Simulation summary

r2SCAN meta-GGA run on monoclinic Sr2SiO4(001) slab (remark: about 1.2 eV more on a face of like energy) finished: electron affinity χ from a semilocal functional = -0.94 eV, depth of the valence band maximum below the vacuum level in semilocal DFT = 4.46 eV
r2SCAN meta-GGA run on MnRu3(0001) slab in P63/mmc, hexagonal finished: E_surf = 2.41 J/m²
r2SCAN meta-GGA run on HfVIr(013) slab in Imma, orthorhombic finished: E_surf = 2.73 J/m²
r²SCAN+D4 run on příbramite (CuSbSe2) in Pnma finished: E_exf per unit area = 41.4 meV Å⁻², exfoliation energy without dispersion correction = 26.08 meV Å⁻²
r2SCAN meta-GGA run on PrIr3B2 in P6/mmm, hexagonal finished: bulk elastic modulus = 226 GPa
r2SCAN meta-GGA run on W3Ge4(110) slab in I4/mmm, tetragonal finished: WF = 4.39 eV
r²SCAN+rVV10 run on GaSiTe in R-3m, rhombohedral finished: volume = 26.6 Å³ per atom
DFT (PBEsol) run on InHf3N2 in P63/mmc finished: G-modulus = 113 GPa, modulus of elasticity = 282 GPa